Simulation summary

We ran PBEsol on HSE06 geometries on interstitial rhodium (Rh_i) in 4H-SiC (space group P63mc) (4H polytype, charge +2, spin 1/2, about Cs symmetry, nucleus: Si with 4 C at 1.87 to 1.90 Å, 4.02 Å from the atom with the most spin, mean of 2 alike) (remark: the isotropic part lacks core polarization) and found that its isotropic part of the ²⁹Si hyperfine tensor is -10.9 MHz and its axial spin-dipolar term b of the ²⁹Si A-tensor (A∥ = a_iso + 2b) is -1.53 MHz.
We ran HSE06 on a complex of a substitutional platinum impurity and a substitutional zinc impurity (PtSi–ZnSi) in diamond cubic Si (space group Fd-3m) (charge -1, spin 1/2, about Cs symmetry, nucleus: Si with 1 Pt at 2.34 Å and 3 Si at 2.35 to 2.36 Å, 2.34 Å from the atom with the most spin) (remark: sensitive to the k-mesh; rough, as it's sensitive to the k-mesh; the isotropic part lacks core polarization) and found that its isotropic part of the ²⁹Si hyperfine tensor is -101 MHz and its axial spin-dipolar term b of the ²⁹Si A-tensor (A∥ = a_iso + 2b) is -21.8 MHz.
When a complex of fluorine at the oxygen position and phosphorus at the silicon position (FO–PSi) in sinoite (Si2N2O) (charge -1, spin 1/2, about C1 symmetry, nucleus: Si with 1 O at 1.64 Å and 3 N at 1.66 to 1.76 Å, 3.42 Å from the atom with the most spin, mean of 2 alike) is calculated with DD-PBE0 on HSE06 geometries (remark: this charge is never the stable one; the isotropic part lacks core polarization), the isotropic part of the ²⁹Si hyperfine tensor is -29.1 MHz and the axial spin-dipolar term b of the ²⁹Si A-tensor (A∥ = a_iso + 2b) is -2.82 MHz.
We ran PBEsol on HSE06 geometries on mercury at the silicon position (HgSi) in beta-Si3N4 (space group P63/m) (charge -1, spin 1/2, about Cs symmetry, nucleus: Si with 4 N at 1.68 to 1.74 Å, 1.68 Å from the atom with the most spin) (remark: the isotropic part lacks core polarization) and found that its isotropic part of the ²⁹Si hyperfine tensor is 12.6 MHz and its axial spin-dipolar term b of the ²⁹Si A-tensor (A∥ = a_iso + 2b) is -1.29 MHz.
We ran HSE06 on a complex of nitrogen at the oxygen position and interstitial lithium (N_O–Li_i) in alpha-quartz SiO2 (charge -1, spin 1/2, about C1 symmetry, nucleus: Si with 4 O at 1.60 to 1.62 Å, 3.14 Å from the atom with the most spin) (remark: this charge is never the stable one; the isotropic part lacks core polarization) and found that its isotropic part of the ²⁹Si hyperfine tensor is -29.2 MHz and its axial spin-dipolar term b of the ²⁹Si A-tensor (A∥ = a_iso + 2b) is -1.34 MHz.
When copper at the hafnium position (CuHf) in hafnon (HfSiO4) (charge -1, spin 1, about C2v symmetry, nucleus: Si with 4 O at 1.63 Å, 3.39 Å from the atom with the most spin, mean of 2 alike) is calculated with DD-PBE0 on HSE06 geometries (remark: the isotropic part lacks core polarization), the isotropic part of the ²⁹Si hyperfine tensor is -1.84 MHz and the axial spin-dipolar term b of the ²⁹Si A-tensor (A∥ = a_iso + 2b) is -0.85 MHz.